First-principles data

[binary-encounter-Bethe (BEB) theory on Hartree-Fock orbitals with an ωB97M-V threshold] gaseous Ge(SiCl3)Cl3, name: trichloro(trichlorosilyl)germane (remark: not checked against measurements): electron-impact total ionization cross section (TICS) at 100 eV = 21.5 Å², electron-impact total ionization cross section (TICS) at 200 eV = 16.6 Å², electron-impact total ionization cross section (TICS) at 500 eV = 9.52 Å², electron-impact total ionization cross section (TICS) at 1000 eV = 5.71 Å²
[binary-encounter-Bethe (BEB) theory on Hartree-Fock orbitals with an ωB97M-V threshold] gaseous SbO2, name: antimony dioxide (remark: not checked against measurements): electron-impact total ionization cross section (TICS) at 100 eV = 5.96 Å², electron-impact total ionization cross section (TICS) at 200 eV = 4.91 Å², electron-impact total ionization cross section (TICS) at 500 eV = 2.98 Å², electron-impact total ionization cross section (TICS) at 1000 eV = 1.83 Å²
[binary-encounter-Bethe (BEB) theory on Hartree-Fock orbitals with an ωB97M-V threshold] gaseous ScCl2(OMe), name: dichloro(methoxo)scandium (remark: not checked against measurements; Hartree-Fock's electronic state may differ from DFT's): electron-impact total ionization cross section (TICS) at 100 eV = 13.2 Å², electron-impact total ionization cross section (TICS) at 200 eV = 10.6 Å², electron-impact total ionization cross section (TICS) at 500 eV = 6.23 Å², electron-impact total ionization cross section (TICS) at 1000 eV = 3.79 Å²
[binary-encounter-Bethe (BEB) theory on Hartree-Fock orbitals with an ωB97M-V threshold] gaseous SnFCl2, name: dichlorofluorotin (remark: not checked against measurements): electron-impact total ionization cross section (TICS) at 100 eV = 9.69 Å², electron-impact total ionization cross section (TICS) at 200 eV = 7.70 Å², electron-impact total ionization cross section (TICS) at 500 eV = 4.53 Å², electron-impact total ionization cross section (TICS) at 1000 eV = 2.75 Å²
[binary-encounter-Bethe (BEB) theory on Hartree-Fock orbitals with an ωB97M-V threshold] gaseous SiCl2BrI, name: bromodichloroiodosilane (remark: not checked against measurements): electron-impact total ionization cross section (TICS) at 100 eV = 16.1 Å², electron-impact total ionization cross section (TICS) at 200 eV = 12.1 Å², electron-impact total ionization cross section (TICS) at 500 eV = 6.79 Å², electron-impact total ionization cross section (TICS) at 1000 eV = 4.04 Å²
[binary-encounter-Bethe (BEB) theory on Hartree-Fock orbitals with an ωB97M-V threshold] gaseous PO2I, name: iododioxophosphorus (remark: not checked against measurements): electron-impact total ionization cross section (TICS) at 100 eV = 8.90 Å², electron-impact total ionization cross section (TICS) at 200 eV = 7.17 Å², electron-impact total ionization cross section (TICS) at 500 eV = 4.26 Å², electron-impact total ionization cross section (TICS) at 1000 eV = 2.60 Å²
[binary-encounter-Bethe (BEB) theory on Hartree-Fock orbitals with an ωB97M-V threshold] gaseous SiCl3(OtBu), name: (tert-butoxy)trichlorosilane (remark: not checked against measurements): electron-impact total ionization cross section (TICS) at 100 eV = 21.8 Å², electron-impact total ionization cross section (TICS) at 200 eV = 17.4 Å², electron-impact total ionization cross section (TICS) at 500 eV = 10.2 Å², electron-impact total ionization cross section (TICS) at 1000 eV = 6.18 Å²
[binary-encounter-Bethe (BEB) theory on Hartree-Fock orbitals with an ωB97M-V threshold] gaseous CF3CF=CHF, name: (Z)-1,2,3,3,3-pentafluoropropene (remark: not checked against measurements): electron-impact total ionization cross section (TICS) at 100 eV = 9.02 Å², electron-impact total ionization cross section (TICS) at 200 eV = 8.41 Å², electron-impact total ionization cross section (TICS) at 500 eV = 5.62 Å², electron-impact total ionization cross section (TICS) at 1000 eV = 3.60 Å²
[binary-encounter-Bethe (BEB) theory on Hartree-Fock orbitals with an ωB97M-V threshold] gaseous GeCl3(OAc), name: (acetato)trichlorogermane (remark: not checked against measurements): electron-impact total ionization cross section (TICS) at 100 eV = 17.3 Å², electron-impact total ionization cross section (TICS) at 200 eV = 14.0 Å², electron-impact total ionization cross section (TICS) at 500 eV = 8.32 Å², electron-impact total ionization cross section (TICS) at 1000 eV = 5.07 Å²
[binary-encounter-Bethe (BEB) theory on Hartree-Fock orbitals with an ωB97M-V threshold] gaseous InCl2(OH), name: dichloro(hydroxo)indium (remark: not checked against measurements): electron-impact total ionization cross section (TICS) at 100 eV = 11.0 Å², electron-impact total ionization cross section (TICS) at 200 eV = 9.07 Å², electron-impact total ionization cross section (TICS) at 500 eV = 5.54 Å², electron-impact total ionization cross section (TICS) at 1000 eV = 3.42 Å²
[binary-encounter-Bethe (BEB) theory on Hartree-Fock orbitals with an ωB97M-V threshold] gaseous AlMe(OH)2, name: dihydroxo(methyl)aluminium (remark: not checked against measurements): electron-impact total ionization cross section (TICS) at 100 eV = 8.80 Å², electron-impact total ionization cross section (TICS) at 200 eV = 7.21 Å², electron-impact total ionization cross section (TICS) at 500 eV = 4.34 Å², electron-impact total ionization cross section (TICS) at 1000 eV = 2.66 Å²
[binary-encounter-Bethe (BEB) theory on Hartree-Fock orbitals with an ωB97M-V threshold] gaseous CFCl3, name: trichlorofluoromethane (remark: not checked against measurements): electron-impact total ionization cross section (TICS) at 100 eV = 10.8 Å², electron-impact total ionization cross section (TICS) at 200 eV = 8.77 Å², electron-impact total ionization cross section (TICS) at 500 eV = 5.23 Å², electron-impact total ionization cross section (TICS) at 1000 eV = 3.19 Å²
[binary-encounter-Bethe (BEB) theory on Hartree-Fock orbitals with an ωB97M-V threshold] gaseous VO2(OH), name: hydroxodioxovanadium (remark: not checked against measurements; its ionization threshold is unsure; Hartree-Fock's electronic state may differ from DFT's): electron-impact total ionization cross section (TICS) at 100 eV = 7.32 Å², electron-impact total ionization cross section (TICS) at 200 eV = 6.48 Å², electron-impact total ionization cross section (TICS) at 500 eV = 4.16 Å², electron-impact total ionization cross section (TICS) at 1000 eV = 2.62 Å²
[binary-encounter-Bethe (BEB) theory on Hartree-Fock orbitals with an ωB97M-V threshold] gaseous AlH2(OH), name: dihydrido(hydroxo)aluminium (remark: not checked against measurements): electron-impact total ionization cross section (TICS) at 100 eV = 5.19 Å², electron-impact total ionization cross section (TICS) at 200 eV = 4.09 Å², electron-impact total ionization cross section (TICS) at 500 eV = 2.39 Å², electron-impact total ionization cross section (TICS) at 1000 eV = 1.45 Å²
[binary-encounter-Bethe (BEB) theory on Hartree-Fock orbitals with an ωB97M-V threshold] gaseous AlClBr2, name: dibromochloroaluminium (remark: not checked against measurements): electron-impact total ionization cross section (TICS) at 100 eV = 12.2 Å², electron-impact total ionization cross section (TICS) at 200 eV = 9.17 Å², electron-impact total ionization cross section (TICS) at 500 eV = 5.14 Å², electron-impact total ionization cross section (TICS) at 1000 eV = 3.06 Å²
[binary-encounter-Bethe (BEB) theory on Hartree-Fock orbitals with an ωB97M-V threshold] gaseous AlBr3, name: aluminium tribromide (remark: not checked against measurements): electron-impact total ionization cross section (TICS) at 100 eV = 12.9 Å², electron-impact total ionization cross section (TICS) at 200 eV = 9.59 Å², electron-impact total ionization cross section (TICS) at 500 eV = 5.34 Å², electron-impact total ionization cross section (TICS) at 1000 eV = 3.17 Å²
[binary-encounter-Bethe (BEB) theory on Hartree-Fock orbitals with an ωB97M-V threshold] gaseous AsH3, name: arsine (remark: not checked against measurements): electron-impact total ionization cross section (TICS) at 100 eV = 4.78 Å², electron-impact total ionization cross section (TICS) at 200 eV = 3.49 Å², electron-impact total ionization cross section (TICS) at 500 eV = 1.91 Å², electron-impact total ionization cross section (TICS) at 1000 eV = 1.13 Å²
[binary-encounter-Bethe (BEB) theory on Hartree-Fock orbitals with an ωB97M-V threshold] gaseous SnHCl3, name: trichlorohydridotin (remark: not checked against measurements): electron-impact total ionization cross section (TICS) at 100 eV = 12.2 Å², electron-impact total ionization cross section (TICS) at 200 eV = 9.31 Å², electron-impact total ionization cross section (TICS) at 500 eV = 5.28 Å², electron-impact total ionization cross section (TICS) at 1000 eV = 3.15 Å²
[binary-encounter-Bethe (BEB) theory on Hartree-Fock orbitals with an ωB97M-V threshold] gaseous AlCl2(NSi2H6), name: dichloro(disilylamido)aluminium (remark: not checked against measurements): electron-impact total ionization cross section (TICS) at 100 eV = 17.1 Å², electron-impact total ionization cross section (TICS) at 200 eV = 13.1 Å², electron-impact total ionization cross section (TICS) at 500 eV = 7.43 Å², electron-impact total ionization cross section (TICS) at 1000 eV = 4.44 Å²
[binary-encounter-Bethe (BEB) theory on Hartree-Fock orbitals with an ωB97M-V threshold] gaseous GeF4(PMe3), name: tetrafluoro(trimethylphosphine)germanium (remark: not checked against measurements): electron-impact total ionization cross section (TICS) at 100 eV = 16.5 Å², electron-impact total ionization cross section (TICS) at 200 eV = 14.1 Å², electron-impact total ionization cross section (TICS) at 500 eV = 8.80 Å², electron-impact total ionization cross section (TICS) at 1000 eV = 5.47 Å²
[binary-encounter-Bethe (BEB) theory on Hartree-Fock orbitals with an ωB97M-V threshold] gaseous CuClBr, name: bromochlorocopper (remark: not checked against measurements; Hartree-Fock's electronic state may differ from DFT's): electron-impact total ionization cross section (TICS) at 100 eV = 9.49 Å², electron-impact total ionization cross section (TICS) at 200 eV = 7.53 Å², electron-impact total ionization cross section (TICS) at 500 eV = 4.56 Å², electron-impact total ionization cross section (TICS) at 1000 eV = 2.84 Å²
[binary-encounter-Bethe (BEB) theory on Hartree-Fock orbitals with an ωB97M-V threshold] gaseous LaCl3(NCMe), name: (acetonitrile)trichlorolanthanum (remark: not checked against measurements; Hartree-Fock's electronic state may differ from DFT's): electron-impact total ionization cross section (TICS) at 100 eV = 19.8 Å², electron-impact total ionization cross section (TICS) at 200 eV = 15.4 Å², electron-impact total ionization cross section (TICS) at 500 eV = 8.89 Å², electron-impact total ionization cross section (TICS) at 1000 eV = 5.35 Å²
[binary-encounter-Bethe (BEB) theory on Hartree-Fock orbitals with an ωB97M-V threshold] gaseous CF3CH=CHF, name: (E)-1,3,3,3-tetrafluoropropene (remark: not checked against measurements): electron-impact total ionization cross section (TICS) at 100 eV = 8.61 Å², electron-impact total ionization cross section (TICS) at 200 eV = 7.87 Å², electron-impact total ionization cross section (TICS) at 500 eV = 5.18 Å², electron-impact total ionization cross section (TICS) at 1000 eV = 3.29 Å²
[binary-encounter-Bethe (BEB) theory on Hartree-Fock orbitals with an ωB97M-V threshold] gaseous GaOCl, name: chlorooxogallium (remark: not checked against measurements): electron-impact total ionization cross section (TICS) at 100 eV = 7.32 Å², electron-impact total ionization cross section (TICS) at 200 eV = 6.10 Å², electron-impact total ionization cross section (TICS) at 500 eV = 3.84 Å², electron-impact total ionization cross section (TICS) at 1000 eV = 2.43 Å²